Ni6Ga4AlSn intermetallic in I4/mmm, No. 139 / MACE-MPA-0 (machine-learned potential) (remark: without LO-TO splitting) / top zone-centre optical mode 266 cm-1
Mg5Ag intermetallic in R32, No. 155, lattice fixed to that of Mg5In / r²SCAN / room-temperature resistivity 6.9 μΩ-cm